Simulation summary

Within DFT (r2SCAN), Pd2PtP in Pnma is found to have a plasma energy ħω_p of 3.41 eV, a root-mean-square Fermi velocity of 4.20 ×10⁵ m/s, a resistivity–mean free path product (ρλ) of 19.1 ×10⁻¹⁶ Ω m², a smallest principal plasma frequency of 3.23 eV, a ħω_p (max) of 3.54 eV and a ρλ product along the best axis of 18.4 ×10⁻¹⁶ Ω m². Within r²SCAN+rVV10, monoclinic GeSe<sub>4</sub>U in P2/m is found to have a computed minimum direct energy gap of 0.44 eV and a computed band gap with SOC of 0.11 eV.